First-principles data

compound	space group	system	functional	remark	result
FeNi2	I4/mmm	(100) surface, 5.0 Å film	PBE	-	mean distance to the nearest neighbour 2.417 Å; distance between the film's outermost nuclei 3.579 Å; shortest distance between two atoms 2.392 Å
ordered Ge1.5Si1.5N4	C2	Sb incorporated on the Ge sublattice (site 1 of 2), 1 in 6	r2SCAN	-	net spin moment of the cell 0.999 μB; largest spin moment on one atom 0.191 μB
W2MoSi6	C2/m	neutral Si vacancy (next to 3 Mo, 5 Si and 2 W), 27-atom cell	r2SCAN	-	mean outward shift of the defect site's first shell of neighbours -0.014 Å; largest shift of a host atom 0.103 Å
BaCuSbF	P4/nmm	(100) surface, 6.8 Å film	PBEsol+D3(BJ)	doubtful: it includes the strain energy of another functional's geometry	surface energy 1.05 J/m²